Simulation summary

- Mo5Ag2 (C2/m): PET-OMat-S (machine-learned potential) lowest ω_opt(Γ) (< 0 if imaginary) -113.8 1/cm
- ordered Zn0.6Hg0.4Se0.2Te0.8 (R3m, #160): SevenNet-0 (machine-learned potential) lowest ω_opt(Γ) (< 0 if imaginary) 18.74 1/cm